{"compound": "the reaction MoO2Cl2(g) + 5 SiH3N(CH3)2(g) → MoSi2(s) + 5 CH3NCH2(g) + SiCl2(g) + 2 SiO(g) + 10 H2(g)", "method": "ωB97M-V with measured sublimation enthalpies and rev-vdW-DF2's formation energy of the solid", "remark": "this method missed its lab check", "reaction enthalpy at 298 K [eV]": 6.60}
{"compound": "pristine Cu(111)", "system": "reaction HfCp(NMe2)3 → Hf(C5H5)(NMe2)2* + NMe2* (HfCp(NMe2)3 = (cyclopentadienyl)tris(dimethylamido)hafnium) at a full inhibitor layer of 1,2,4-triazole (bound by triazole → C2H2N3* + ½ H2; 5.4 per nm²), simulation cell cross-section 1.48 nm²", "method": "r2SCAN+rVV10", "remark": "not checked against measurements; a lower path may exist; an unconfirmed saddle; the inhibitors move aside, over an unknown barrier", "transition-state energy (relative to the separated reactants) [eV]": 1.05, "activation barrier (from the adsorbed state) [eV]": 2.37, "shift of the transition-state energy by the inhibitor (inhibited less uninhibited surface, each at its best site) [eV]": 1.82}
{"compound": "Tb-doped polar orthorhombic HfO2 (Pca2₁) with Tb on 12.5% of cation sites and charge-compensating vacancies on 3.12% of O sites", "system": "zero stress, one Hf28Tb4O62 special quasirandom structure (SQS)", "method": "HSE", "remark": "not checked against measurements", "lattice constant a [Å]": 5.268, "lattice constant b [Å]": 5.079, "lattice constant c [Å]": 5.131}
{"compound": "second intermediate in the aqueous cleavage of the Si-N bond of SiH2(NH2)-NHSiH3 (a cluster model of hydrogen-rich nitride or polysilazane) by water (helped by H3PO4)", "system": "3 further explicit waters, etchant at 1 mol/L, associative path; at this point: adduct", "method": "B3LYP-D4/C-PCM", "Si-N distance (bond to the leaving group) [Å]": 2.004, "Si-O distance (new bond) [Å]": 1.666, "angle between the new bond and the bond to the leaving group [degrees]": 89}
{"compound": "fluorine substituting for oxygen in amorphous Ga2O3", "system": "averaged over sites, EF = CBM, ½F2 and ½O2 references", "method": "r²SCAN", "remark": "a learned potential made the glass; not checked against measurements", "formation energy (charge +1) [eV]": 0.13, "formation energy (charge -1) [eV]": 0.57}
{"compound": "Mo(CH2CHCH)Cp(CO)2 adsorbed on Mo(110)", "method": "optB88-vdW//rev-vdW-DF2", "remark": "the same calculation in rev-vdW-DF2 missed its lab check", "formation energy (against Mo(s), CH4(g), H2O(g) and H2(g)) [eV]": 6.90}
{"compound": "In-Ga-Zn oxide (amorphous, 3:1:1 metal atomic ratio)", "system": "In atom (neighbours O at 1.98, 2.04, 2.09 and 2.10 Å; nearest metal In at 3.06 Å; 2.56 Å from the defect) at an O vacancy (charge +1; the missing O was bonded to 4 In; nearest metals In at 2.1 Å, In at 2.2 Å, In at 2.6 Å, In at 2.6 Å and In at 3.7 Å)", "method": "LAK on r2SCAN geometries", "remark": "not checked against measurements; a learned potential made the glass; the structure isn't a minimum in HSE06; it may ionize in a larger cell; the isotropic part lacks core polarization; this form is never the stable one in HSE06", "isotropic ¹¹⁵In hyperfine coupling [MHz]": 86.0, "principal ¹¹⁵In hyperfine value (smallest in size) [MHz]": 85.0, "principal ¹¹⁵In hyperfine value (middle in size) [MHz]": 86.0, "principal ¹¹⁵In hyperfine value (largest in size) [MHz]": 88.0}
{"compound": "bare zinc-blende ZnS(110)", "method": "PBEsol ΔSCF on r2SCAN+rVV10 geometries", "remark": "its lab check passed, but had no case like this", "core-level S 2p3/2 binding energy (interior line, about 4 Å deep, from the vacuum level, calibrated to one measured line) [eV]": 167.17}
{"compound": "Si(100)-(2×1), with one H on each dimer atom", "system": "etch step (*Si)SiI3 + I(g) → *Si• + SiI4(g) (I• breaking the last Si-Si back bond; once the site has reacted with 2 HI), 1.18 nm² cell", "method": "RPBE//r2SCAN+rVV10", "remark": "r2SCAN+rVV10 missed its lab check on barriers; a barrierless path may exist; a lower path may exist; its electronic state is in doubt; other bonds change too; semilocal DFT tends to lower or remove radicals' barriers; without the halogen atom's spin-orbit coupling", "transition-state energy (relative to the separated reactants) [eV]": 0.93}
{"compound": "the first transition state in the aqueous cleavage of the Si-Si bond of SiH(OH)-Si on an edge of a ten-atom cage cut from silicon and capped with H, as on a (100) face (a cluster model of silicon) by F⁻", "system": "3 further explicit waters, etchant at 1 mol/L, associative path; at this point: Si-F forms", "method": "B3LYP-D4/C-PCM", "Si-Si distance (bond to the leaving group) [Å]": 2.344, "magnitude of the imaginary frequency [cm-1]": 84, "Si-F distance (forming bond) [Å]": 2.365, "angle between the forming bond and the bond to the leaving group [degrees]": 81}
{"compound": "α-Al2O3(0001) slab with a fluorinated surface holding 15.3 F per nm²", "system": "ligand transfer F* + Hacac → acac* + HF, which hands acac to a top Al atom (originally bonded to 3 O and 3 F), 1.37 nm^2 surface supercell", "method": "r2SCAN+rVV10", "remark": "the saddle may be that of another motion", "zero-point correction to the activation barrier (from the adsorbed state) [eV]": -0.05, "zero-point correction to the transition-state energy (relative to the separated reactants) [eV]": -0.05}
{"compound": "gas-phase reaction HfCl3(NEt2) → HfCl3 + NEt2", "method": "a collision-limit estimate on ωB97M(2)//PBE0-D3(BJ)", "remark": "not checked against measurements", "log10 of an upper bound on the high-pressure rate constant in s⁻¹ (200 °C)": -26.0, "log10 of an upper bound on the high-pressure rate constant in s⁻¹ (300 °C)": -18.1, "log10 of an upper bound on the high-pressure rate constant in s⁻¹ (400 °C)": -12.6}
{"compound": "a-InZnO (In:Zn = 1:1)", "system": "O atom (bonded to 3 In and 1 Zn; 3.23 Å from the defect) at an O vacancy holding one H (charge +1; as H on metal; the missing O was bonded to 3 In and 1 Zn; nearest metals In at 2.0 Å, In at 2.3 Å, In at 2.5 Å, Zn at 2.6 Å and Zn at 2.6 Å)", "method": "r²SCAN", "remark": "not checked against measurements; a learned potential made the glass; without the cell's charged background, about 0.2 eV higher per unit of positive charge; with the core hole its sign may differ", "initial-state O 1s binding-energy shift (relative to its element's mean in the defect-free film) [eV]": -0.47, "initial-state O 1s binding-energy shift (relative to the same atom without the defect) [eV]": -0.11}
{"compound": "Cu substituting for Sc at the Σ11 (113)[1-10] symmetric tilt grain boundary in L12 Al3Sc", "system": "substituting on the most compressed Sc site, one solute atom per 1.11 nm²", "method": "r²SCAN", "remark": "not checked against measurements", "segregation energy from a substitutional site in bulk Al3Sc (negative if bound) [eV]": 0.02}
{"compound": "polar o-phase (Pca21) Hf0.5Zr0.5O2 (111) layer between two grounded Ag (111) contacts", "system": "6 cation planes thick, ordered alloy, fcc Ag strained to fit the film, abrupt single-domain model, polarization counted from cubic fluorite, at the interface that the polarization points toward", "method": "r2SCAN+rVV10", "remark": "not checked against measurements; the electrode is strained by up to 6.6%; an electrode reconstructed", "areal density of contacts from the film's O to the electrode's Ag [per nm²]": 2.2, "shortest length of contacts from the film's O to the electrode's Ag [Å]": 2.30, "mean length of contacts from the film's O to the electrode's Ag [Å]": 2.30, "areal density of contacts from the film's Zr to the electrode's Ag [per nm²]": 4.4, "shortest length of contacts from the film's Zr to the electrode's Ag [Å]": 3.09, "mean length of contacts from the film's Zr to the electrode's Ag [Å]": 3.46}
{"compound": "InGaZnO4 (amorphous)", "system": "Zn atom (bonded to 4 O; 3.17 Å from the defect) at interstitial H (charge -1; as a hydroxyl; nearest metals Zn at 2.3 Å, Zn at 2.5 Å, Ga at 2.6 Å, Zn at 2.6 Å and Ga at 2.7 Å)", "method": "r²SCAN", "remark": "not checked against measurements; a learned potential made the glass; metals trap two of the electrons, and in HSE06 such forms are almost never as stable as charge +1; without the cell's charged background, about 0.2 eV higher per unit of positive charge; with the core hole its sign may differ", "initial-state Zn 1s binding-energy shift (relative to its element's mean in the defect-free film) [eV]": 0.06, "initial-state Zn 1s binding-energy shift (relative to the same atom without the defect) [eV]": 0.14}
{"compound": "HfSiO4", "space_group": "I41/amd", "system": "N on O's site next to interstitial H, charge -1, spin 1/2, about C1 symmetry, nucleus: O with 1 Si at 1.61 Å and 2 Hf at 2.18 to 2.19 Å, 2.19 Å from the atom with the most spin", "method": "HSE", "remark": "this charge is never the stable one", "principal ¹⁷O hyperfine value (smallest in size) [MHz]": 4.90, "principal ¹⁷O hyperfine value (middle in size) [MHz]": 8.92, "principal ¹⁷O hyperfine value (largest in size) [MHz]": 9.36, "core-polarization part of the isotropic ¹⁷O hyperfine coupling [MHz]": 0.04}
{"compound": "gaseous AlH(OiPr)", "system": "name: hydrido(isopropoxo)aluminium", "method": "ωB97M-V//ωB97X-D3(BJ)", "Al 3p share of the orbital emptied by vertical ionization [%]": 36, "Al 3s share of the orbital emptied by vertical ionization [%]": 34, "H 1s share of the orbital emptied by vertical ionization [%]": 14, "O 2p share of the orbital emptied by vertical ionization [%]": 9, "share of the orbital emptied by vertical ionization that lies outside the free atoms' occupied shells [%]": 7, "root-mean-square radius of the orbital emptied by vertical ionization [Å]": 1.8}
{"compound": "amorphous In-Ga-Zn oxide (In:Ga:Zn = 2:1:3)", "system": "O atom (bonded to 3 In and 1 Ga; 2.75 Å from the defect) at an O vacancy holding two H (charge 0; as two H on metals; the missing O was bonded to 1 In and 2 Zn; nearest metals Zn at 2.2 Å, In at 2.2 Å, Zn at 2.4 Å, In at 2.9 Å and Zn at 3.2 Å)", "method": "r²SCAN", "remark": "not checked against measurements; a learned potential made the glass; with the core hole its sign may differ", "initial-state O 1s binding-energy shift (relative to its element's mean in the defect-free film) [eV]": 0.20, "initial-state O 1s binding-energy shift (relative to the same atom without the defect) [eV]": -0.10}
{"compound": "aqueous Si-N acid hydrolysis of Si(NH2)(OH)2-NHSiH3 (SiN cluster model) with H3O⁺", "system": "microsolvated by 3 extra waters, 1 mol/L etchant, associative route", "method": "ωB97M-V/C-PCM//B3LYP-D4", "remark": "this method missed its lab check; in ωB97M-V/SMD it lies below a neighboring minimum, so is no barrier from that side", "Gibbs energy of the second transition state relative to the separated reactants (H transfer, 25 °C) [kJ/mol]": -3.7}
{"compound": "Al_Hf–V_O pair at the 180° (110) DW in polar o-phase HfO2 (Pca2_1)", "system": "with the tetragonal pattern reversed and the polar layers in register, charge +1, defect at (0, 0, 0) and (0.25, -0.25, 0.25) of the non-polar parent's cell, 3-fold O site, one defect per 73 Å² of wall", "method": "r2SCAN+rVV10", "remark": "not checked against measurements; uncorrected for its images' field, which can attract the wall", "binding energy to the wall (positive if they attract) [eV]": 0.782, "size of its energy difference between the two domains [eV]": 0.000}
{"compound": "vapor-phase ligand metathesis of TaBr5 with AlH3 giving TaHBr4 and AlH2Br", "method": "ωB97M-V//ωB97X-D3(BJ)", "remark": "not checked against measurements", "transition-state enthalpy at 298 K (relative to the separated reactants, singlet path, step 2 of 2) [kJ/mol]": -100.7}
{"compound": "Si–O bond scission in Si(CH3)(OH)2-OSiH3, a molecular model of low-k organosilicate glass, via acidic hydrolysis with H3O⁺ in water", "system": "microsolvated by 3 extra waters, 1 mol/L etchant, associative route", "method": "r2SCAN-D4/SMD//B3LYP-D4", "remark": "this method missed its lab check; the change with temperature is unreliable; probably too high, as the hydronium must stay beside the bond", "log10 of the Eyring rate per bond in s⁻¹ (80 °C, 1 mol/L of etchant)": -1.2, "log10 of the Eyring rate per bond in s⁻¹ (160 °C, 1 mol/L of etchant)": -0.4}
{"compound": "Al(CH3CH(CH2)CH3)2F on Al-terminated Al3Ta(110)", "method": "RPBE//rev-vdW-DF2", "remark": "the same calculation in rev-vdW-DF2 missed its lab check", "adsorption energy (negative if bound) [eV]": -0.49, "formation energy (against Al(s), CH4(g), HF(g) and H2(g)) [eV]": 4.54}